monoclinic Pb₃SeSTe (C2/c) by PET-OMAD-S (machine-learned potential) -> formation energy -0.46 eV per atom
Ga4Al2N3AsP2 (R3) by r2SCAN -> formation energy -0.47 eV per atom
cubic YScPt₂ (Fm3̄m) by optB88-vdW (remark: doubtful: it includes the strain energy of another functional's geometry) -> formation energy -1.27 eV per atom
monoclinic PbCdI₄ (C2/m), 2D form, thickness 1 layer by PET-OMat-S+D3(BJ) (machine-learned potential) -> formation energy -0.82 eV per atom
orthorhombic Zr₂V₃IrGa₂ (Imm2) by r2SCAN (remark: doubtful) -> formation energy -0.27 eV per atom
orthorhombic Sc₅ZrRu₆ (Immm) by LDA (remark: doubtful: it includes the strain energy of another functional's geometry) -> formation energy -0.59 eV per atom
Sr8Si3GeO16 (P1) by MS0 (remark: doubtful: it includes the strain energy of another functional's geometry) -> formation energy -3.08 eV per atom
rhombohedral CaS₂C₂O₆F₆ (R3̄), 2D form, thickness 1 layer by SevenNet-0+D3(BJ) (machine-learned potential) -> formation energy -1.74 eV per atom
orthorhombic Cd₂HgSSe₂ (Cmc2₁) by r2SCAN+SOC (remark: doubtful: it includes the strain energy of another functional's geometry) -> formation energy -0.60 eV per atom
Zr2GaN (R3m) by SevenNet-l3i5 (machine-learned potential) -> formation energy -1.14 eV per atom
tetragonal ZrV₂Ga₄ (I4/mmm) by PBEsol -> formation energy -0.46 eV per atom
Mg3CdCu6Si2 (P3m1) by TM (remark: doubtful: it includes the strain energy of another functional's geometry) -> formation energy -0.21 eV per atom
Si7C2Ge5 (C2) by r2SCAN -> formation energy 0.10 eV per atom
monoclinic MnFe₂Pt₈ (C2/m) by LDA (remark: doubtful: it includes the strain energy of another functional's geometry) -> formation energy -0.11 eV per atom
orthorhombic TaMoS₄ (Pmma) by rVV10 -> formation energy -1.05 eV per atom
monoclinic AcLaTl₂Te₂Se₂ (P2/m) by SevenNet-l3i5 (machine-learned potential) -> formation energy -1.29 eV per atom
orthorhombic Ir₆Rh₆TiAl₃ (Fmm2) by PBEsol -> formation energy -0.47 eV per atom
tetragonal FeCoPd₄ (P4/mmm) by r2SCAN -> formation energy -0.11 eV per atom
cubic Hf₃Ag (Pm3̄n) by BEEF-vdW (remark: doubtful: it includes the strain energy of another functional's geometry) -> formation energy 0.11 eV per atom
SrPb4Se2S3 (Immm) by HSE06 -> formation energy -0.90 eV per atom
CoIr5Cu2Al6 (Pm) by MACE-MPA-0 (machine-learned potential) -> formation energy -0.22 eV per atom
monoclinic Ge₂SbSe₃ (P2₁/m) by r2SCAN+rVV10 -> formation energy -0.15 eV per atom
orthorhombic WCoPt (Imm2) by r2SCAN -> formation energy -0.05 eV per atom
orthorhombic Mg₃PtPd (Cmcm) by HSE06 (remark: doubtful: it includes the strain energy of another functional's geometry) -> formation energy -0.77 eV per atom